{"formula": "rhombohedral Sc3InN4", "sg": "R-3m, #166", "case": "(11-20) surface plane, slab thickness = 4.9 Å", "xc": "optB88-vdW", "work function [eV]": 4.29}